First-principles data

According to RPBE, adsorbed SiH4 on bare Co(0001) (coverage 1.19 per nm², reacted: split into SiH3 (on Co) and H (on Co), 1 Si-H bond opened) has a shortest adsorbate–surface Si–Co distance of 2.26 Å.

According to rev-vdW-DF2, SiI2 adsorbed on Si-terminated CoSi2(111) has a shortest Si-Co distance (adsorbate Si, surface Co) of 2.22 Å, a minimum Si-Si bond length between adsorbate and surface of 2.37 Å and an I–Si bond distance in the adsorbate of 2.50 Å.

According to rev-vdW-DF2, the SiH3SiH2 adsorbate on the Co/Si-terminated CoSi(100) facet has a shortest Si-Co distance (adsorbate Si, surface Co) of 2.29 Å, a minimum Si-Si bond length between adsorbate and surface of 2.76 Å, a shortest H-Co distance (adsorbate H, surface Co) of 1.54 Å, a maximum Si-H bond length within the adsorbate of 1.79 Å and a Si–Si bond length in the adsorbate of 2.42 Å.